First-principles data

Task: estimate the PET-OMat-S (machine-learned potential) result for Hf2Nb3TiC6 (C2/m, #12).
Answer: ΔE_f -0.76 eV atom⁻¹

Task: estimate the optPBE-vdW result for the (010) surface of Na2TlAs (P21/m) (4.5 Å film).
Answer: VBM depth below vacuum 2.85 eV

Task: estimate the SOGGA result for the Cu(i)[0] defect in AsNbO4 (P-1, #2) (36-atom cell, from the pure elements) (remark: doubtful: it includes the strain energy of another functional's geometry).
Answer: E_form 1.94 eV

Q: What does EV93 give for Li3AsSSe3 (Cm)?
A: The directionally averaged hole effective mass (harmonic mean) is 1.286 m_0.

Task: estimate the r²SCAN+rVV10 result for the Ca(Ba) defect (site 2 of 2) in Ba3Fe2AlO9 (P-3m1, #164) (1 in 9).
Answer: D(E) averaged from about 0.4 eV below to about 0.4 eV above E_F 0.207 states/eV per atom, near-E_F spin polarization 21.34 %, net spin magnetic moment per cell 21.07 μB and highest spin magnetic moment among all atomic sites 3.667 μB

Task: estimate the SOGGA result for the Cd(In) defect in Yb2InGe2 (P4/mbm, #127) (1 in 6) (remark: doubtful: it includes the strain energy of another functional's geometry).
Answer: energy of substitution 0.20 eV

Task: estimate the DFT-HSE06 result for the N(O) defect (6-fold site) in BaTi2Nb2O6 (Cmmm, #65) (1 in 18).
Answer: theoretical energy separation between the highest filled and lowest empty states 0.000 eV

Q: What does DFT-r2SCAN give for the Au(Si) defect (site 2 of 4) in SiO2 (P1, #1) (1 in 8)?
A: The average distance from the dopant site to its 4 nearest neighbors is 2.012 Å and the volume change per atom is -6.239 %.

Task: estimate the HSE06+D3(BJ) result for the Se(Br) defect in RhTe6Br3 (R-3c, #167) (1 in 12).
Answer: theoretical largest spacing between adjacent energy levels near the Fermi level 1.277 eV, theoretical energy separation between the highest filled and lowest empty states 0.092 eV, net spin magnetic moment per cell 1 μB and highest spin magnetic moment among all atomic sites 0.170 μB

Task: estimate the r²SCAN+D3(BJ) result for a 2D sheet of Bi5SbS2Te7 (Cm, #8) (1 layer).
Answer: ΔE_f -0.21 eV atom⁻¹

Task: estimate the r²SCAN-L result for MoAl4 (P1, #1).
Answer: D(E) averaged from about 0.4 eV below to about 0.4 eV above E_F 0.359 states/eV per atom

Q: What does DFT-r2SCAN give for the ScHfN2(11-20) surface (R-3m, #166) (9.5 Å film)?
A: The D(E) averaged from about 0.2 eV below to about 0.2 eV above E_F is 0.450 states/eV per atom.

Task: estimate the DFT-PBEsol result for the Mg(Hf)[0] defect (site 2 of 2) in MgHf3Pd12 (P4/mmm, #123) (32-atom cell).
Answer: D(E) averaged from about 0.4 eV below to about 0.4 eV above E_F 0.544 states/eV per atom

Task: estimate the vdW-DF result for CrMoFe (Cmmm, #65).
Answer: magnetic moment 0.65 μ_B/atom

Q: What does DFT-PBEsol give for the Lu3Ru2Ge3(010) surface (Cmcm, #63) (10.5 Å film)?
A: The specific surface energy is 1.24 J/m².

Q: What does DFT-PBEsol give for O substituting for F (site 2 of 2) in LiVF6 (C2/m) (16.7% O)?
A: The a-axis lattice constant is 9.140 Å, the length of lattice vector b is 5.452 Å, the c-axis lattice parameter is 5.882 Å, the average distance from the dopant site to its nearest neighbor is 1.716 Å and the volume change per atom is 6.280 %.